DFT results

Formula; Space group; Case; Theory; Remark; Result
diamond-cubic Ge; -; substitutional cobalt, net spin 0 μB at charge +1 and 1 μB at charge 0; r²SCAN; "may be a broken-symmetry spin state; one charge would lose its carrier to a band; this level is far from its measurements"; "mass-weighted displacement ΔQ between charge states +1 and 0 0.66 amu^½ Å; maximum ionic displacement between the +1 and 0 charge states 0.02 Å"
amorphous InGaZnO₄ surface at a coverage of 6.9 OH per nm²; -; "S atom (bonded to H and C, and to Ga of the surface; donating an H bond to O) of intact adsorbed EtSH, coverage 0.86 per nm²"; r²SCAN on r²SCAN+rVV10 geometries; "one small patch, and a learned potential made the glass; the surface is metastable, as it has a lower form"; "S Bader charge (ground state) -0.10 e; q_Bader(S) with the core hole (hole charge included) -0.11 e; number of electrons gained by the adsorbate on core-hole formation from Bader analysis, which overestimates the charge transfer 0.23"
gas-phase ion-pair formation e⁻ + GaMe(AsH3) → Ga(AsH3)⁺ + CH3⁻ + e⁻; -; -; r²SCAN-D4//ωB97X-D3(BJ); not checked against measurements; thermochemical threshold at 0 K 8.06 eV
unsupported (001) nanosheet comprising 4 cationic layers of t-HfO₂ (P42/nmc); -; indexed on a 3.6 × 3.6 × 5.2 Å cell, bare; HSE06 on r²SCAN+rVV10 geometries; "not checked against measurements; it may have no barrier to the lower form; only metastable"; "surface energy per unit area (mean of both faces) 1.32 J/m²; total energy relative to the bulk m-phase (P21/c) 677.6 meV per cation; magnitude of the vacuum-level step across the film 0.00 eV"
CH₃CH₂O on F-precovered Ir(111) (11.6 F/nm²); -; 1.03 nm² cell; rev-vdW-DF2; this method missed its lab check on clean surfaces; "formation energy referenced to gas-phase CH₄, H₂O and H₂ 0.68 eV; ΔE_ads relative to the clean surface (positive = weaker adsorption) -0.80 eV"
adsorbed Al(Me-amd)(CH₃) on IrAl(110) with Al/Ir termination; -; Me-amd: N,N'-dimethylacetamidinate; rev-vdW-DF2; this method missed its lab check; formation energy referenced to solid Al and gas-phase CH₄, NH₃ and H₂ 1.78 eV
c-CeO₂(110) (fluorite, Fm-3m, free-standing slab, 8 cation layers); -; with 2 H2O taken up on each face per 42 Å² cell; r²SCAN on r²SCAN+rVV10 geometries; "not checked against measurements; sensitive to the arrangement of H"; magnitude of the vacuum-level step across the film 0.01 eV
alpha-AlF3; R-3c; interstitial Mo; DD-RSH-CAM; "a lower state may be missing; less sure for a partly filled d or f shell; the host's gap may be too wide; this method missed its lab check"; "(0/−) thermodynamic transition level above the valence band edge 11.93 eV; (0/−) thermodynamic transition level below the conduction band edge 3.58 eV; (−/3−) thermodynamic transition level above the valence band edge 13.78 eV; (−/3−) thermodynamic transition level below the conduction band edge 1.74 eV"
non-crystalline In-Zn oxide of metal composition In:Zn = 5:1; -; "O atom (bonded to 4 In; 3.97 Å from the defect) (the higher in coupling of 2 such) at an O vacancy (charge +2; the missing O was bonded to 4 In; nearest metals In at 2.1 Å, In at 2.2 Å, In at 2.3 Å, In at 2.3 Å and In at 3.4 Å)"; r²SCAN; "such values missed their lab check; a learned potential made the glass; includes a lasting rearrangement of the glass"; "¹⁷O quadrupolar coupling constant C_Q 2.44 MHz; EFG tensor asymmetry 0.45"
gaseous GeFI3; -; name: fluorotriiodogermane; binary-encounter-Bethe (BEB) theory on Hartree-Fock orbitals with an ωB97M-V threshold; not checked against measurements; "electron-impact ionization rate constant (Maxwellian EEDF, T_e = 2 eV) 6.7e-16 m³/s; electron-impact ionization rate constant (Maxwellian EEDF, T_e = 3 eV) 5.4e-15 m³/s; electron-impact ionization rate constant (Maxwellian EEDF, T_e = 5 eV) 3.2e-14 m³/s; electron-impact ionization rate constant (Maxwellian EEDF, T_e = 10 eV) 1.5e-13 m³/s"
non-crystalline In₂O₃; -; "In atom (bonded to 6 O; 3.92 Å from the defect) at an O vacancy holding one H (charge +1; as H on metal; the missing O was bonded to 4 In; nearest metals In at 1.9 Å, In at 2.2 Å, In at 2.3 Å, In at 2.5 Å and In at 3.7 Å)"; r²SCAN; "such values missed their lab check, which had only other elements; a learned potential made the glass"; "C_Q (e²qQ/h) of ¹¹⁵In -136 MHz; EFG tensor asymmetry 0.53"
polar o-HfO₂ co-doped on the cation sublattice with Y (6.25%) and Ta (6.25%); -; stress-free, one quasi-random Hf28Y2Ta2O64 cell, uniform polarization reversal with the polar and spacer layers swapping roles; DFT-LDA; "the same calculation in r2SCAN+rVV10 missed its lab check; another path to the same state is lower; real films switch at far lower fields"; "ideal coercive field from the steepest point of the switching energy profile, forward 19.4 MV/cm; intrinsic E_c from the steepest slope of the path (backward) 19.4 MV/cm"
Si; Fd-3m, #227; knocked-on silicon atom, bonded to 4 Si, 144-atom cell at 0 K, kicked along [0.69 1 -0.38], 54° from pointing at a bonded neighbour, on a line that passes 1.2 Å from the Si atom 4.3 Å ahead, one trajectory after a recoil of 11.9 eV; RPBE on r²SCAN geometries; not checked against measurements; maximum potential energy along the trajectory relative to the perfect crystal 9.65 eV
non-crystalline In-Zn oxide of metal composition In:Zn = 1:3; -; "O atom (bonded to 2 In and 2 Zn; 2.94 Å from the defect) at an O vacancy holding one H (charge -1; as H on metal; the missing O was bonded to 1 In and 3 Zn; nearest metals Zn at 1.9 Å, Zn at 2.0 Å, Zn at 2.1 Å, In at 2.1 Å and Zn at 3.0 Å)"; r²SCAN; "such values missed their lab check; a learned potential made the glass; it may ionize in a larger cell; metals trap two of the electrons, and in HSE06 such forms are almost never as stable as charge +1"; "¹⁷O quadrupolar coupling constant C_Q -3.51 MHz; EFG tensor asymmetry 0.25"
PtPb₃Bi; P4₂/mnm, #136; r2SCAN structure; r²SCAN + SOC; without dispersion, so weakly bound layers or chains may lie too far apart; "specific Sharvin conductance, (001) plane 0.405 ×10¹⁵ S/m²; specific Sharvin conductance, (100) plane 0.188 ×10¹⁵ S/m²; specific Sharvin conductance, (110) plane 0.184 ×10¹⁵ S/m²; specific Sharvin conductance, (101) plane 0.390 ×10¹⁵ S/m²; specific Sharvin conductance, (111) plane 0.374 ×10¹⁵ S/m²"
LuRh₃B₂; P6/mmm, #191; r2SCAN structure; HSE06 + Boltzmann transport with a constant mean free path; not checked against measurements; "orbital contribution to the transverse MR ratio (3-axis avg., B·λ = 100 T·nm) 1.7 %; orbital contribution to the transverse MR ratio (3-axis avg., B·λ = 1000 T·nm) 47 %; longitudinal orbital magnetoresistance Δρ/ρ at Bℓ = 100 T nm, averaged over three axes 0.87 %; longitudinal orbital magnetoresistance Δρ/ρ at Bℓ = 1000 T nm, averaged over three axes 15 %"
an adlayer of acac on Ru/Si-terminated CsCl-type RuSi(110); -; 1.7 nm² cell, acac: acetylacetonate; rev-vdW-DF2; "not checked against measurements; the surface itself rearranges; a forced packing, past saturation"; E_f/adsorbate (mean) at 4.7 per nm², gas references CH₄, H₂O and H₂ 5.56 eV
tetragonal (P42/nmc) HfO2 with La on 3.12% of the cation sites, Sc on 3.12% of the cation sites and compensating vacancies on 1.56% of the O sites; -; stress-free, one quasi-random Hf30LaScO63 cell; r²SCAN+rVV10; the tetragonal cell is distorted, and is tetragonal only on average; "average Bader charge of La 2.15 e; average Bader charge of Hf 2.73 e; average Bader charge of Sc 2.16 e; average Bader charge of O -1.37 e"
amorphous SiO₂ surface at a coverage of 4.1 OH per nm²; -; "Mo atom (in a molecule with no bond to the surface; bonded to 12 C) of intact adsorbed Mo(C6H6)2, coverage 0.69 per nm²"; r²SCAN+rVV10; "one small patch, and a learned potential made the glass; the surface is metastable, as it has a lower form"; "length of the shortest molybdenum–carbon bond 2.27 Å; longest Mo–C bond length 2.31 Å; perpendicular height above the outermost heavy atom of the adsorbate-free substrate 1.4 Å"
gas-phase reaction Ir(dmp)3 → Ir(dmp)2 + dmp; -; dmp: 3-dimethylaminopropyl; PBE0-D3(BJ); not checked against measurements; "ΔH_diss(298 K) of the bond 275.7 kJ mol⁻¹; reaction entropy ΔS_r (298 K, 1 bar) 257 J/(mol K)"
FeCl₂⁻ + CO channel of dissociative attachment to FeCl₂(CO) in the gas phase; -; -; PBE0-D3(BJ)//ωB97X-D3(BJ); not checked against measurements; thermochemical threshold at 0 K -1.34 eV
amorphous mixed oxide of indium, gallium and zinc in the atomic proportions 1:2:1; -; hydroxyl's H at interstitial H (charge +1); r²SCAN; "such values missed their lab check, which had only other elements; a learned potential made the glass; some sites include a lasting rearrangement of the glass"; "mean magnitude of the ²H quadrupolar coupling constant C_Q over 15 sites 0.255 MHz; lowest absolute value of C_Q(²H) across 15 sites 0.183 MHz; upper end of the range of ²H C_Q magnitudes at 15 sites 0.310 MHz; standard deviation (1σ) of the magnitude of the ²H quadrupolar coupling constant C_Q over 15 sites 0.036 MHz"
amorphous mixed oxide of indium, gallium and zinc in the atomic proportions 3:1:2; -; "Ga atom (bonded to 4 O; to 5 O without the defect; 3.07 Å from the defect) at an O vacancy holding two H (charge 0; as two H on metals; the missing O was bonded to 2 In and 1 Ga; nearest metals In at 1.8 Å, Ga at 2.1 Å, In at 2.4 Å, Ga at 3.1 Å and Zn at 3.4 Å)"; HSE06 on r²SCAN geometries; "such values missed their lab check; a learned potential made the glass; includes a lasting rearrangement of the glass"; nuclear quadrupole coupling constant C_Q of ⁷¹Ga 19.4 MHz
(Er, H) co-doped anatase TiO₂ (1 Er_Ti + 1 H_i in 8 f.u.); -; lowest arrangement found, stress-free, space group Cm, the ideal anatase cell's axes a ≤ b; r²SCAN+rVV10; "not checked against measurements; functionals disagree on whether it's polar; includes local shifts around the defects"; "mean polar off-centring of titanium along the a axis 0.000 Å; average polar displacement of Ti along b 0.042 Å; avg. Ti polar shift ∥ c 0.035 Å"
the gas-phase dissociation Te(OH)(OMe)⁺ → Te(OH)⁺ + OCH3; -; -; ωB97M-V//ωB97X-D3(BJ); not checked against measurements; reaction energy for dissociation at 0 K 2.76 eV
N₂* dissociation into 2 N* on the Si-terminated (112) surface of tetragonal WSi₂; -; -; harmonic transition-state theory on optB88-vdW//rev-vdW-DF2; "the same calculation in rev-vdW-DF2 missed its lab check on barriers; the surface itself rearranges"; "log10 of the forward rate coefficient in s⁻¹ at 200 °C -1.5; log10 of the forward rate coefficient in s⁻¹ at 300 °C 0.3; log10 of the forward rate coefficient in s⁻¹ at 400 °C 1.6; log10(k_rev/s⁻¹) at 300 °C, per site at unit coverages -12.0; log10 of the reaction probability per incident gas molecule at 300 °C -11.5"
gaseous Mo(PhEt)(CO); -; name: carbonyl(ethylbenzene)molybdenum; ωB97M-V//ωB97X-D3(BJ); -; "positive-ion energy change on relaxing from the neutral's geometry -0.22 eV; E(anion//anion) − E(anion//neutral) -0.14 eV"
hydrogen-terminated Si₀.₅Ge₀.₅(100) (2×1 reconstruction, one hydrogen atom at each end of every dimer); -; band of the symmetric C-H stretch of CH3 bonded to N (6 modes per cell) at the reacting site after the step Si-H* + Hf(NMe2)4 → Si-Hf(NMe2)3* + HNMe2, 1.2 nm² cell; rev-vdW-DF2; "not checked against measurements; one random arrangement of the alloy; the product may have lower forms"; IR intensity per cell from the dynamic dipole normal to the surface 63 km/mol
gas-phase dissociative electron attachment e⁻ + TeH(SiMe3) → TeH + SiMe3⁻; -; -; r²SCAN-D4//ωB97X-D3(BJ); not checked against measurements; thermochemical threshold at 0 K 2.10 eV
polar orthorhombic (space group No. 29) HfO₂ co-substituted with Al (12.5% of cation sites) and Ti (6.25% of cation sites) plus compensating O-site vacancies (3.12% of O sites); -; stress-free, one quasi-random Hf26Al4Ti2O62 cell; DFT-LDA; -; "mean static dielectric constant at fixed strain 27.1; static relative permittivity ε_r along the long axis a at constant strain 19.6; b-axis static k value at fixed strain 25.9; static k value along the polar c axis at fixed strain 35.7"
Ru(0001), with a quarter layer of O in hcp hollows (2×2); -; "C atom (bonded to 2 H and 2 C; one of 2 alike) of intact adsorbed tricarbonyl(1,3-cyclohexadiene)ruthenium, coverage 0.99 per nm²"; r²SCAN+rVV10; -; "length of the shortest carbon–hydrogen bond 1.09 Å; longest C–H bond length 1.10 Å; smallest bond length d(C–C) 1.51 Å; C-C bond length (max) 1.53 Å; perpendicular height above the outermost heavy atom of the adsorbate-free substrate 3.7 Å"
a free-standing (-111) film of 4 cation layers cut from monoclinic (P21/c) Hf0.5Zr0.5O2; -; Hf and Zr in alternate planes, bare; HSE06 on r²SCAN+rVV10 geometries; "this method missed its lab check; the k-mesh can miss a band edge"; ionisation energy from the bulk band edge (mean of both faces) 7.91 eV